Simulation summary

1. Ta<sub>3</sub>CN<sub>2</sub> in Amm2, orthorhombic: DFT (r2SCAN) density of electronic states g(E) within roughly 0.4 eV on either side of the Fermi level 0.225 states/eV per atom
2. Al<sub>3</sub>BN<sub>4</sub> in P-42m, tetragonal, beryllium substituting for aluminum (Be<sub>Al</sub>) (site 2 of 2), doped at 1 in 12, biaxially strained by +2.4% in the (001) plane: DFT (r2SCAN) (remark: doubtful: the moment doesn't fit the electron count, so bands are partly filled on this k-mesh) calculated width of the largest electronic gap close to E<sub>F</sub> 3.368 eV, calculated energy separation between the highest filled and lowest empty states 0.000 eV
3. LiCa in P4/mmm, tetragonal: DFT (r2SCAN) calculated E<sub>gap</sub> 0.00 eV
4. ordered SrZr<sub>0.5</sub>Ti<sub>0.5</sub>O<sub>3</sub> in I4/m, tetragonal: DFT (PBEsol) Γ-point frequency of the computational cell's topmost phonon branch 807.0 cm-1
5. InScSe<sub>3</sub> in P6<sub>3</sub>/mmc, hexagonal, (11-20) face, 6.5 Å thin film: DFT (PBE) CBM depth below vacuum 4.43 eV
6. NbMoN2 in P3m1: DFT (r2SCAN) formation energy -0.86 eV/atom
7. HfGeO<sub>4</sub> in I-4m2, tetragonal, (100) face, 5.7 Å thin film: HSE06@PBE valence band maximum below the vacuum level 7.69 eV
8. HfNbO4 in I4_1/amd, tetragonal: DFT (r2SCAN) (remark: doubtful) density of electronic states g(E) within roughly 0.4 eV on either side of the Fermi level 0.624 states/eV per atom
9. BiSc<sub>3</sub>Se<sub>2</sub>Te<sub>4</sub>, 2D sheet: DFT-LDA calculated E<sub>gap</sub> 0.68 eV
10. Al<sub>2</sub>CO in R3m, rhombohedral, (11-20) face, 4.8 Å thin film: DFT (PBE) work function 4.54 eV
11. ZrNbCN in R3m, rhombohedral, (11-20) face, 4.8 Å thin film: DFT (r2SCAN) (remark: doubtful) density of electronic states g(E) within roughly 0.2 eV on either side of the Fermi level 0.415 states/eV per atom
12. Mg2ZnO3, (10-10) film, about 10 Å thick ({211} on the underlying cubic axes), with Cd for the outermost Mg: DFT (PBEsol) mean nearest-neighbour distance 2.062 Å, distance between the outermost atomic planes 9.866 Å, nearest-neighbour separation between a substitutional atom and the host film 2.182 Å
13. ordered Ga<sub>0.25</sub>Al<sub>0.75</sub>N in Cm, monoclinic, (010) face, 7.8 Å thin film: DFT (PBE) valence band maximum below the vacuum level 5.67 eV
14. PbZnO<sub>2</sub> in P4mm, tetragonal, 2D sheet, N = 2 layers: r2SCAN+rVV10 calculated E<sub>gap</sub> 1.42 eV
15. ordered Hf<sub>0.25</sub>Zr<sub>0.75</sub>N in Pmmm, orthorhombic: PET-OMat-S (machine-learned potential) G<sub>Hill</sub> 130.1 GPa, VRH Young's modulus 330.6 GPa, Voigt-Reuss-Hill Poisson ratio ν<sub>VRH</sub> 0.270
16. cubic perovskite RbMgF<sub>3</sub>: hybrid DFT (HSE06) calculated E<sub>gap</sub> 9.19 eV